| Formula | System | Theory | Remark | ΔE_ads prior to reaction (< 0 when bound) [eV] |
|---|---|---|---|---|
| (0001) face of beta-Si₃N₄ carrying 6.0 NH₂ and 6.0 NH groups per square nanometer | etch step (*N)2(*NH)Si(OCH3) + HF(g) → (*N)2(*NH)SiF + CH3OH(g) (HF replacing OCH3), lateral cell size: 1.50 nm² | HSE06-D3(BJ)//r²SCAN+rVV10 with a ωB97M-V cluster correction | not checked against measurements | -0.79 |
| α-cristobalite SiO2(101) with 4.9 single silanols per nm² | etch step (*O)3Si(CH3) + H2O(g) → (*O)2Si(CH3)(OH) + *OH (H2O breaking the Si-O back bond), 1.63 nm² cell | rev-vdW-DF2//r²SCAN+rVV10 | not checked against measurements | -0.66 |